Simulation summary

compound  space group  functional  result
Au2CaSrP2  #164  r²SCAN  magnitude of e²qQ/h at the Ca site 0.064 MHz; maximum calcium nuclear quadrupole resonance (NQR) frequency 0.014 MHz; P-site V_zz -6.12 ×10²¹ V/m²; EFG asymmetry (P) 0.00
RbAgHfSeS2  P21/m  r²SCAN+rVV10  average volume of rubidium atoms by Bader partitioning 27.1 Å^3; average volume of silver atoms by Bader partitioning 18.7 Å^3; average volume of hafnium atoms by Bader partitioning 12.7 Å^3; average volume of selenium atoms by Bader partitioning 32.6 Å^3; average volume of sulfur atoms by Bader partitioning 28.0 Å^3
La5GeSi2  #140  r²SCAN  Ge-site V_zz 0.25 ×10²¹ V/m²; EFG asymmetry (Ge) 0.00; magnitude of e²qQ/h at the Ge site 1.20 MHz; maximum germanium nuclear quadrupole resonance (NQR) frequency 0.200 MHz; Si-site V_zz 2.88 ×10²¹ V/m²; EFG asymmetry (Si) 0.40
Ca2GaAl7  P4mm  r²SCAN  real permittivity ε′ at 633 nm 8.6; imaginary dielectric function ε_2(633 nm) 34
V5FeO12  #1  HSE06  calculated bandgap energy 0.79 eV
IrBrCl2  #8  r²SCAN+rVV10  hole effective mass along the b axis 1.8 m_e; hole mass along an axis tilted 16° from [10−1] 2.0 m_e; hole mass along an axis tilted 19° from [101] 4.8 m_e
CdGeO3  C2/c  r²SCAN  hydrostatic pressure coefficient of the energy gap 11.8 meV/GPa; calculated dE_g/d ln V -1.20 eV; B 102 GPa
Pd6BaAs2  #123  r²SCAN  average volume of barium atoms by Bader partitioning 26.5 Å^3; average volume of palladium atoms by Bader partitioning 16.9 Å^3; average volume of arsenic atoms by Bader partitioning 21.7 Å^3
ThCr2Si2-type Co2LaP2  #139  r²SCAN + SOC  anisotropy constant K -0.80 MJ/m³; magnetocrystalline anisotropy (MCA) -0.20 meV per magnetic atom
Ni2MoSi3  #26  r²SCAN  average interband ε₂ between 800 and 2500 nm 18
CoTiB  #62  r²SCAN  Ti 3d projected DOS at the Fermi level (states/eV per Ti atom) 0.64; Co 3d projected DOS at the Fermi level (states/eV per Co atom) 0.63; B 2p projected DOS at the Fermi level (states/eV per B atom) 0.26
Rh5BaP3  #63  r²SCAN  Ba-site V_zz 7.45 ×10²¹ V/m²; EFG asymmetry (Ba) 0.46; magnitude of e²qQ/h at the Ba site 42.5 MHz; maximum barium nuclear quadrupole resonance (NQR) frequency 22.0 MHz